trigonal BeCd3SeTe3 (P3m1)
functional: HSE
computed smallest direct gap: 1.432 eV
hole mass (harmonic mean over directions): 0.322 m_e

rhombohedral GaLiPdBa (R3m)
functional: SevenNet-0 (machine-learned potential)
lowest optical phonon at the zone centre (negative if imaginary): 55.32 cm⁻¹

rhombohedral InAgPd2Sc4 (R-3m)
functional: r²SCAN
formation energy: -0.65 eV per atom

hexagonal PbNi2Y (P6_3/mmc)
functional: LAK
density of states within about 0.2 eV of the Fermi level: 0.598 states/eV per atom

Cu9Ni2Au (P4/mmm), on the lattice of Pd9Ni2Au
functional: r2SCAN-L
density of states within about 0.4 eV of the Fermi level: 0.746 states/eV per atom

orthorhombic NbRb3Se3Te (Cmc2_1), Cm-ordered, unlike-pair fraction 40%
functional: LDA
mean electron effective mass: 0.98 electron masses

CuCoCl3I (P1)
functional: LDA
density of states within about 0.2 eV of the Fermi level: 0.855 states/eV per atom
spin polarisation near the Fermi level: -59.59 %
largest spin moment on one atom: 2.417 μB

monoclinic AgLi3I4 (Pc)
functional: GGA-PBEsol
computed band gap: 2.95 eV

YNiIn (Pnma)
functional: GGA-PBEsol
formation energy: -0.53 eV per atom

cubic ZnKRbS (F-43m)
functional: HSE
lowest optical phonon at the zone centre (negative if imaginary): 65.34 cm⁻¹

double perovskite cesium sodium scandium chloride (Fm-3m)
functional: PBEsol+SOC
remark: doubtful
mean electron effective mass: 2.53 electron masses

monoclinic AgPAsN (C2), C2-ordered, unlike-pair fraction 36%
functional: r²SCAN
density: 5.208 g/cm³
mean distance to the nearest neighbour: 2.032 Å
lattice constant a: 6.777 Å
lattice constant b: 7.748 Å
lattice constant c: 11.07 Å
β of the conventional cell: 92.08 °